We ran B3LYP-D4/C-PCM with no outer waters on aqueous [Pt(NH2OH)(H2O)3]²⁺ (square planar, singlet, ligand bound by 1 amine N, protonated at O on N; ligand, in any protonation state: hydroxylamine) and found that its Pt–N(amine) bond length is 2.014 angstrom, its shortest Pt–O(water) distance is 2.045 angstrom and its largest Pt–Ow bond distance is 2.084 angstrom.